First-principles data

Ti(NH₂)₃I + NH₃ → Ti(NH₂)₄ + HI (gas-phase protonolysis) | collision-limit rate theory on PBE0-D3(BJ)//ωB97X-D3(BJ) (remark: the same calculation in ωB97M-V missed its lab check on rates; no saddle was found, and the real rate may be far lower) | log10 of an upper bound on the rate constant in cm³ molecule⁻¹ s⁻¹ (100 °C, high-pressure limit): -23.0 | log10 of an upper bound on the rate constant in cm³ molecule⁻¹ s⁻¹ (200 °C, high-pressure limit): -20.0 | log10 of an upper bound on the rate constant in cm³ molecule⁻¹ s⁻¹ (300 °C, high-pressure limit): -18.0 | log10 of an upper bound on the rate constant in cm³ molecule⁻¹ s⁻¹ (400 °C, high-pressure limit): -16.6
diamond cubic Si (space group Fd-3m), Au on Si's site next to interstitial vanadium (V, which isn't a vacancy), charge 0, spin 1, about C3v symmetry, nucleus: Si with 4 Si at 2.33 to 2.36 Å, 4.79 Å from the atom with the most spin, mean of 3 alike | DD-PBE0 on HSE06 geometries (remark: the isotropic part lacks core polarization) | isotropic ²⁹Si hyperfine coupling a: -15.5 MHz | axial ²⁹Si hyperfine coupling b (A∥ = a + 2b): -0.52 MHz
short-circuited Rh(111)/wurtzite Zn₀.₆₇Mg₀.₃₃O(0001)/Rh(111) capacitor, thickness 8 cation planes, cation-ordered alloy (zigzag chains of the less abundant cation), fcc-Rh strained in plane to the ferroelectric, atomically sharp interfaces, monodomain | r²SCAN+rVV10 (remark: the same calculation in HSE06 missed its lab check; a band edge is near the Fermi level in r2SCAN+rVV10, so carriers may spill into the film) | electron barrier (interface that the polarization points away from): 0.27 eV | electron barrier (interface that the polarization points toward): 0.82 eV | hole barrier (interface that the polarization points away from): 1.87 eV | hole barrier (interface that the polarization points toward): 1.32 eV
an extra Zn atom in amorphous HfO2, charge 0, mean over cells' lowest sites | DFT (r2SCAN) (remark: a learned potential made the glass; charge or spin leaves the guest in some cells) | Bader charge of Zn: 0.49 e | net spin moment: 0.0 μB
NH₃ adsorbed on (111)-oriented iridium after prior adsorption of 1.2 C₅H₅ groups per nm², lateral cell area: 1.61 nm² | rev-vdW-DF2 | shortest bond from adsorbate N to surface Ir: 2.15 Å | longest N-H bond length within the adsorbate: 1.03 Å
MoF6 adsorbed on Si-terminated tetragonal MoSi2(112) precovered with 7.3 H per nm², 1.24 nm² cell | optB88-vdW//rev-vdW-DF2 (remark: the same calculation in rev-vdW-DF2 missed its lab check on clean surfaces; the layer rearranges into a higher form than its reference, and a lower one may exist; a ligand has nearly left the adsorbed molecule) | adsorption energy (negative if bound): -2.18 eV | change in adsorption energy from the clean surface (positive if weaker): 0.51 eV
wurtzite AlN with Mg on 8.33% of the cation sites and Hf on 8.33% of the cation sites, (0001) film at +2% biaxial strain, one quasi-random Al40Mg4Hf4N48 cell, uniform polarization reversal through the layered hexagonal structure | r²SCAN+rVV10 (remark: not checked against measurements) | switching barrier: 191.8 meV per formula unit | energy of the reversed state relative to the start, with the dopants left in place: 1.6 meV per formula unit | spontaneous polarization (half the charge switched along c): 113.1 μC/cm²
amorphous SiO₂ with 4.1 OH/nm², band of the Si-O stretch of OH bonded to Hf and Si (one mode per cell) at the reacting site before the step O-H* + O-Hf(OMe)3* → (O)2Hf(OMe)2* + MeOH (earlier: Hf(OMe)4 monomer binds at O-H and loses OMe as MeOH), A_cell = 1.5 nm² | r²SCAN+rVV10 (remark: one small patch, and a learned potential made the glass) | mean length of the stretching bonds: 1.656 Å | Cartesian force constant between the bond's two atoms (along the bond): 21.6 eV/Å²
Rh (space group Fm3̄m), interstitial H paired with Ti substituting for Rh, supercell of 108 sites, pair distance 1.90 Å, 3 shared host neighbours, H with 3 neighbouring Rh | DFT (r2SCAN) | shortest H-Rh distance: 1.70 Å
gaseous SiCl2(NEt2), name: dichloro(diethylamido)silicon | G0W0@ωB97X-D3(BJ)//ωB97X-D3(BJ) (remark: not checked against measurements) | binding energy of occupied level 19 (counted from the highest, with levels of like energy grouped): 16.5 eV | binding energy of occupied level 20 (counted from the highest, with levels of like energy grouped): 17.6 eV | binding energy of occupied level 21 (counted from the highest, with levels of like energy grouped): 19.9 eV | binding energy of occupied level 22 (counted from the highest, with levels of like energy grouped): 21.2 eV | binding energy of occupied level 23 (counted from the highest, with levels of like energy grouped): 23.4 eV | binding energy of occupied level 24 (counted from the highest, with levels of like energy grouped): 24.7 eV
3C-SiC (space group F4̄3m), Co substitutional on C (CoC), charge state +2, 1 unpaired electron, off-center Co, resembling a vacancy-interstitial pair, phonon-carrier scattering neglected | r²SCAN + T-matrix and Boltzmann transport (remark: this method missed its lab check on dopants that give free carriers; the defect's scattering is probably a little low; leaves out scattering by the defect's spin or reorientation; may not be converged in the phonon mesh; rough, as a distortion around the defect is nearly unstable) | lattice thermal conductivity at 300 K (1e17 defects/cm³): 501 W/(m K) | lattice thermal conductivity at 300 K (1e18 defects/cm³): 471 W/(m K) | lattice thermal conductivity at 300 K (1e19 defects/cm³): 336 W/(m K) | lattice thermal conductivity at 300 K (1e20 defects/cm³): 136 W/(m K)
ruthenium (0001) bearing a complete H adlayer in the fcc positions, N atom (in C11H24HfN3, which has no bond to the surface; bonded to 2 C and Hf; one of 2 alike) of reacted HfCp(NMe2)3 (turned into C11H24HfN3 (with H from the slab, with no bond to the surface)), at a coverage of 0.99/nm² | r²SCAN ΔSCF on r²SCAN+rVV10 geometries (remark: not checked against measurements; other products may be lower; the hole is probably overscreened in this small cell; a charge-transfer final state, so the main line may lie higher) | core-level N 1s binding-energy shift (relative to N bonded to 2 C and Hf in gaseous HfCp(NMe2)3, a mean over 3 such atoms, after adding the adsorbate-free surface's work function): 1.34 eV | final-state (screening) part of the N 1s shift (relative to N bonded to 2 C and Hf in gaseous HfCp(NMe2)3, a mean over 3 such atoms, after adding the adsorbate-free surface's work function): -1.42 eV
a-In–Ga–Zn–O with cation ratio In:Ga:Zn = 1:2:1, In atom (bonded to 6 O; 3.63 Å from the defect) at interstitial H (charge -1; as H on metal; nearest metals Zn at 1.6 Å, Ga at 1.8 Å, Ga at 2.6 Å, Ga at 3.2 Å and In at 3.2 Å) | HSE06 on r²SCAN geometries (remark: such values missed their lab check, which had only other elements; a learned potential made the glass; usually not the lowest form at this charge; includes a lasting rearrangement of the glass) | quadrupole coupling C_Q of ¹¹⁵In: 300 MHz
c-In₂O₃, Zn–Mg defect pair (ZnIn–MgIn), charge -1, spin 1/2, on the In site with 6 O at a mean 2.18 Å and the In site with 6 O at a mean 2.19 Å, about C1 symmetry, nucleus: In with 6 O at 2.13 to 2.25 Å, 4.8 Å from the atom with the most spin | hybrid DFT (HSE06) (remark: this charge is never the stable one; the sign means little, as η is near 1) | quadrupole coupling eQVzz/h of ¹¹⁵In: 103 MHz | field-gradient asymmetry η: 0.91
amorphous oxide of In and Ga in the atomic ratio 1:5, O atom (neighbours Ga at 1.87 Å (which has 5 O), Ga at 1.95 Å (6 O), Ga at 2.06 Å (6 O), Ga at 2.09 Å (5 O)), quenched sample no. 2, free of defects, convolved with a 1 eV broadening function, energies calibrated on the observed peak of ZnO | LAK with a full core hole on r²SCAN geometries (remark: such values missed their lab check; a learned potential made the glass) | onset of the O K-edge absorption (where the cross-section reaches 0.25 Mb): 533.09 eV | centroid of the O K-edge absorption (over 528 to 548 eV): 539.20 eV | peak energy of the O K-edge absorption (1st of 3 peaks): 535.2 eV | peak energy of the O K-edge absorption (2nd of 3 peaks): 538.1 eV | peak energy of the O K-edge absorption (3rd of 3 peaks): 541.5 eV
monoclinic Ga₂O₃, Fe–C defect pair (FeGa–CO), charge +1, spin 2, on the Ga site with 6 O at a mean 2.00 Å and the O site with 3 Ga at a mean 1.87 Å, about Cs symmetry, nucleus: Ga with 3 O at 1.83 to 1.90 Å and 1 C at 1.99 Å, 3.32 Å from the atom with the most spin, mean of 2 alike | PBEsol on HSE06 geometries (remark: may be spin-contaminated) | quadrupole coupling eQVzz/h of ⁶⁹Ga: -28.0 MHz | net spin on the atom (in its Voronoi cell): 0.009 electrons